Computed values

With HSE06 hybrid DFT, we obtain for Cd5SeTe4 (Imm2) a cell volume per atom of 34.0 Å³/atom.
Calculations on NbTa$_{4}$Mo$_{4}$ (Imm2) with HSE06 hybrid DFT yield a D(E) averaged from about 0.4 eV below to about 0.4 eV above E$_{F}$ of 0.639 states/eV per atom and a ΔE$_{mix}$ vs. I4/mmm NbMo$_{8}$ and I4/mmm NbTa$_{8}$ of -148.2 meV per atom.
Calculations on Sr2CaAu (Cmcm) with LAK yield a D(E) averaged from about 0.4 eV below to about 0.4 eV above E$_{F}$ of 0.881 states/eV per atom.
With GGA-PBEsol, we obtain for a neutral missing C atom (next to 3 Ti and 3 W) in Ti$_{2}$WTa$_{2}$C$_{5}$ (R3m) (40-atom supercell, elemental reference states) an energy of formation of 0.15 eV.